Hg2Cd3SeTe4 (R3m, No. 160) | Stillinger-Weber (force field) | second-order elastic constant C44 17.05 GPa | ν_VRH 0.314 | speed of sound (longitudinal, polycrystalline) 3.209 km s⁻¹ | S-wave velocity of the polycrystalline material 1.673 km s⁻¹ | Debye characteristic temperature from elastic data 174.4 K
GaAcF6 (R-3m, No. 166) | PET-MAD-S 1.6 (machine-learned potential) | second-order elastic constant C44 41.13 GPa | ν_VRH 0.289 | speed of sound (longitudinal, polycrystalline) 5.109 km s⁻¹ | S-wave velocity of the polycrystalline material 2.785 km s⁻¹ | Debye characteristic temperature from elastic data 396.6 K
VMo6 (R-3m) | SevenNet-l3i5 (machine-learned potential) | second-order elastic constant C44 51.74 GPa | ν_VRH 0.425 | speed of sound (longitudinal, polycrystalline) 5.707 km s⁻¹ | S-wave velocity of the polycrystalline material 2.057 km s⁻¹ | Debye characteristic temperature from elastic data 278.6 K
Zr4NiZn3 (P4/mmm) | SevenNet-0 (machine-learned potential) | second-order elastic constant C44 31.29 GPa | ν_VRH 0.439 | speed of sound (longitudinal, polycrystalline) 4.292 km s⁻¹ | S-wave velocity of the polycrystalline material 1.418 km s⁻¹ | Debye characteristic temperature from elastic data 183.1 K
GaMnSi (I4/mmm, No. 139) | PET-OMat-S (machine-learned potential) | second-order elastic constant C44 61.91 GPa | ν_VRH 0.269 | speed of sound (longitudinal, polycrystalline) 5.989 km s⁻¹ | S-wave velocity of the polycrystalline material 3.366 km s⁻¹ | Debye characteristic temperature from elastic data 466.8 K
Ir2PtCo3 (P4/mmm) | PET-OMat-S (machine-learned potential) | second-order elastic constant C44 160.5 GPa | ν_VRH 0.151 | speed of sound (longitudinal, polycrystalline) 4.399 km s⁻¹ | S-wave velocity of the polycrystalline material 2.820 km s⁻¹ | Debye characteristic temperature from elastic data 393.8 K
Ca2ZnNBi (P4/mmm, No. 123) | PET-OMAD-S (machine-learned potential) | second-order elastic constant C44 62.09 GPa | ν_VRH 0.189 | speed of sound (longitudinal, polycrystalline) 4.689 km s⁻¹ | S-wave velocity of the polycrystalline material 2.904 km s⁻¹ | Debye characteristic temperature from elastic data 351.7 K
Ga2Zr2Ti (P4/mbm, No. 127) | PET-OMat-S (machine-learned potential) | second-order elastic constant C44 93.59 GPa | highest Gamma-point phonon wavenumber of the calculated cell 262.0 1/cm | ν_VRH 0.260 | speed of sound (longitudinal, polycrystalline) 5.499 km s⁻¹ | S-wave velocity of the polycrystalline material 3.130 km s⁻¹ | Debye characteristic temperature from elastic data 387.4 K
Al3AgY4 (P4/mmm, No. 123) | PET-MAD-S 1.6 (machine-learned potential) | second-order elastic constant C44 51.22 GPa | ν_VRH 0.261 | speed of sound (longitudinal, polycrystalline) 4.751 km s⁻¹ | S-wave velocity of the polycrystalline material 2.700 km s⁻¹ | Debye characteristic temperature from elastic data 311.6 K
KCsSe (P4/nmm, No. 129) | GGA-PBEsol | second-order elastic constant C44 6.05 GPa | ν_VRH 0.309 | speed of sound (longitudinal, polycrystalline) 2.654 km s⁻¹ | S-wave velocity of the polycrystalline material 1.395 km s⁻¹ | Debye characteristic temperature from elastic data 137.8 K
In2GaP2Sb (I-4m2) | GGA-PBEsol | second-order elastic constant C44 34.07 GPa | ν_VRH 0.297 | empirically estimated Vickers hardness 4.260 GPa | speed of sound (longitudinal, polycrystalline) 4.381 km s⁻¹ | S-wave velocity of the polycrystalline material 2.353 km s⁻¹ | Debye characteristic temperature from elastic data 263.3 K
AlInAsSb (P3m1, No. 156) | GGA-PBEsol | second-order elastic constant C44 20.77 GPa | ν_VRH 0.293 | speed of sound (longitudinal, polycrystalline) 4.259 km s⁻¹ | S-wave velocity of the polycrystalline material 2.306 km s⁻¹ | Debye characteristic temperature from elastic data 250.3 K
BaLi2O2 (P-3m1, No. 164) | GGA-PBEsol | second-order elastic constant C44 42.59 GPa | ν_VRH 0.333 | speed of sound (longitudinal, polycrystalline) 4.822 km s⁻¹ | S-wave velocity of the polycrystalline material 2.415 km s⁻¹ | Debye characteristic temperature from elastic data 338.6 K
CuZr4As (P4/mcc, No. 124) | MACE-MPA-0 (machine-learned potential) | second-order elastic constant C44 53.35 GPa | ν_VRH 0.325 | speed of sound (longitudinal, polycrystalline) 5.014 km s⁻¹ | S-wave velocity of the polycrystalline material 2.556 km s⁻¹ | Debye characteristic temperature from elastic data 316.0 K
FeIr2Rh (I-4m2) | PET-OMat-S (machine-learned potential) | second-order elastic constant C44 233.1 GPa | ν_VRH 0.169 | speed of sound (longitudinal, polycrystalline) 5.171 km s⁻¹ | S-wave velocity of the polycrystalline material 3.264 km s⁻¹ | Debye characteristic temperature from elastic data 450.3 K
InAgAu (P4/nmm, No. 129) | MACE-MPA-0 (machine-learned potential) | second-order elastic constant C44 20.71 GPa | ν_VRH 0.410
chalcopyrite ZGP (I-42d, No. 122) | GGA-PBEsol | second-order elastic constant C44 66.07 GPa | ν_VRH 0.245 | speed of sound (longitudinal, polycrystalline) 6.000 km s⁻¹ | S-wave velocity of the polycrystalline material 3.489 km s⁻¹ | Debye characteristic temperature from elastic data 426.8 K; vs expt.: Debye temperature = 428 K (chalcopyrite, calorimetric, 0 K value, low-temperature specific heat)
GaIr6Mo (P4/mmm, No. 123) | PET-MAD-S 1.6 (machine-learned potential) | second-order elastic constant C44 205.8 GPa | highest Gamma-point phonon wavenumber of the calculated cell 214.9 1/cm | ν_VRH 0.268 | speed of sound (longitudinal, polycrystalline) 4.897 km s⁻¹ | S-wave velocity of the polycrystalline material 2.758 km s⁻¹ | Debye characteristic temperature from elastic data 375.8 K
PtFe2B2 (P4/mbm, No. 127) | SevenNet-l3i5 (machine-learned potential) | second-order elastic constant C44 87.40 GPa | ν_VRH 0.418 | speed of sound (longitudinal, polycrystalline) 5.620 km s⁻¹ | S-wave velocity of the polycrystalline material 2.112 km s⁻¹ | Debye characteristic temperature from elastic data 331.7 K
Hf3PdNi2Al3 (P-62m) | PET-OMat-S (machine-learned potential) | second-order elastic constant C44 92.60 GPa | ν_VRH 0.334 | speed of sound (longitudinal, polycrystalline) 4.664 km s⁻¹ | S-wave velocity of the polycrystalline material 2.331 km s⁻¹ | Debye characteristic temperature from elastic data 306.8 K
Pd2TeSe6 (P-31m, No. 162) | SevenNet-l3i5 (machine-learned potential) | second-order elastic constant C44 4.57 GPa | ν_VRH 0.356 | speed of sound (longitudinal, polycrystalline) 2.328 km s⁻¹ | S-wave velocity of the polycrystalline material 1.101 km s⁻¹ | Debye characteristic temperature from elastic data 131.3 K
GaPtV (I4mm, No. 107) | PET-OMat-S (machine-learned potential) | second-order elastic constant C44 71.50 GPa | ν_VRH 0.340 | speed of sound (longitudinal, polycrystalline) 4.645 km s⁻¹ | S-wave velocity of the polycrystalline material 2.289 km s⁻¹ | Debye characteristic temperature from elastic data 313.5 K
Ca2Ag (I4/mmm) | MACE-MPA-0 (machine-learned potential) | second-order elastic constant C44 16.02 GPa | ν_VRH 0.249 | speed of sound (longitudinal, polycrystalline) 3.616 km s⁻¹ | S-wave velocity of the polycrystalline material 2.091 km s⁻¹ | Debye characteristic temperature from elastic data 219.1 K
wurtzite SiGe (P63mc, No. 186) | PET-MAD-S 1.6 (machine-learned potential) | second-order elastic constant C44 40.01 GPa | ν_VRH 0.247 | speed of sound (longitudinal, polycrystalline) 6.102 km s⁻¹ | S-wave velocity of the polycrystalline material 3.539 km s⁻¹ | Debye characteristic temperature from elastic data 421.1 K
Ag7Pd2 (P-62m, No. 189) | PET-OMAD-S (machine-learned potential) | second-order elastic constant C44 17.44 GPa | ν_VRH 0.383 | speed of sound (longitudinal, polycrystalline) 3.918 km s⁻¹ | S-wave velocity of the polycrystalline material 1.706 km s⁻¹ | Debye characteristic temperature from elastic data 226.3 K
CoNiCu4 (P3m1) | PET-OMat-S (machine-learned potential) | second-order elastic constant C44 49.88 GPa | ν_VRH 0.330 | speed of sound (longitudinal, polycrystalline) 5.171 km s⁻¹ | S-wave velocity of the polycrystalline material 2.606 km s⁻¹ | Debye characteristic temperature from elastic data 386.0 K
AlSc2Si2 (P4/mbm, No. 127) | SevenNet-l3i5 (machine-learned potential) | second-order elastic constant C44 57.58 GPa | ν_VRH 0.291 | speed of sound (longitudinal, polycrystalline) 6.847 km s⁻¹ | S-wave velocity of the polycrystalline material 3.715 km s⁻¹ | Debye characteristic temperature from elastic data 476.7 K
Rh5HfY4 (P4/mmm, No. 123) | MACE-MPA-0 (machine-learned potential) | second-order elastic constant C44 37.42 GPa | ν_VRH 0.347 | speed of sound (longitudinal, polycrystalline) 4.345 km s⁻¹ | S-wave velocity of the polycrystalline material 2.101 km s⁻¹ | Debye characteristic temperature from elastic data 259.9 K
Bi2GaBa6 (P-62m, No. 189) | PET-MAD-S 1.6 (machine-learned potential) | second-order elastic constant C44 12.99 GPa | highest Gamma-point phonon wavenumber of the calculated cell 106.7 1/cm | ν_VRH 0.270 | speed of sound (longitudinal, polycrystalline) 2.630 km s⁻¹ | S-wave velocity of the polycrystalline material 1.478 km s⁻¹ | Debye characteristic temperature from elastic data 139.2 K
CrPt5 (P-62m) | PET-OMat-S (machine-learned potential) | second-order elastic constant C44 34.40 GPa | highest Gamma-point phonon wavenumber of the calculated cell 174.7 1/cm | ν_VRH 0.392 | speed of sound (longitudinal, polycrystalline) 3.916 km s⁻¹ | S-wave velocity of the polycrystalline material 1.651 km s⁻¹ | Debye characteristic temperature from elastic data 224.4 K
Sr2BiSbO6 (R3) | r²SCAN | second-order elastic constant C44 49.21 GPa | highest Gamma-point phonon wavenumber of the calculated cell 670.5 1/cm | ν_VRH 0.328 | speed of sound (longitudinal, polycrystalline) 4.986 km s⁻¹ | S-wave velocity of the polycrystalline material 2.522 km s⁻¹ | Debye characteristic temperature from elastic data 336.7 K
Ru3WTi4 (P4/mmm, No. 123) | PET-MAD-S 1.6 (machine-learned potential) | second-order elastic constant C44 66.32 GPa | ν_VRH 0.286 | speed of sound (longitudinal, polycrystalline) 5.462 km s⁻¹ | S-wave velocity of the polycrystalline material 2.992 km s⁻¹ | Debye characteristic temperature from elastic data 403.8 K